wurtzite GaN, Mn-Li pair (Mn_Ga–Li_Ga), charge -2, spin 2, about Cs symmetry, nucleus: Ga with 4 N at 1.93 to 1.96 Å, 3.23 Å from the atom with the most spin, mean of 2 alike
functional: PBEsol on HSE06 geometries
e²qQ/h for ⁶⁹Ga: -6.41 MHz
Voronoi spin population of the atom: 0.011 electrons